Calculated properties

Crystal	Space group	System	Functional	Remark	Result
addition channel of the gas-phase RuO4 + CH3OH reaction leading to RuO3(CH3O)(OH)	-	-	ωB97X-D3(BJ)	a species has a lower, rearranged form	H-O distance (broken bond, in the product) 3.27 Å; H-O Mayer bond order (broken bond, in the product) 0.00; Ru-O distance (new bond in the product) 1.91 Å; Ru-O Mayer bond order (new bond in the product) 0.92; H-O distance (new bond in the product) 0.97 Å; H-O Mayer bond order (new bond in the product) 0.94
surface reaction CH2CHCHCH* + O* ⟶ CHCHCHCH* + OH* on the Ru(0001) slab	-	-	harmonic transition-state theory on rev-vdW-DF2	this method missed its lab check on barriers	log10 of the forward rate constant in s⁻¹ (200 °C, per site at unit coverages) -2.2; log10 of the forward rate constant in s⁻¹ (300 °C, per site at unit coverages) 0.4; log10 of the forward rate constant in s⁻¹ (400 °C, per site at unit coverages) 2.3; log10 of the backward rate constant in s⁻¹ (300 °C, per site at unit coverages) 2.3
HfZrO4	Pc, monoclinic	vacancy on the O sublattice (VO), polar orthorhombic phase, Hf and Zr in alternate (001) planes, charge -1, spin 1/2, on the O site with 2 Hf and 2 Zr at a mean 2.19 Å, about C1 symmetry, nucleus: O with 2 Hf at 2.04 to 2.12 Å and 1 Zr at 2.15 Å, 4.39 Å from the atom with the most spin	r2SCAN on HSE06 geometries	-	quadrupole coupling eQVzz/h of ¹⁷O 1.28 MHz; net spin on the atom (in its Voronoi cell) 0.029 electrons
benzotriazole adsorbed on bare monoclinic ZrO2(-111)	-	molecularly adsorbed at 0.75 per nm²	HSE06-D3//r2SCAN+rVV10	-	adsorption energy (negative if bound) -1.73 eV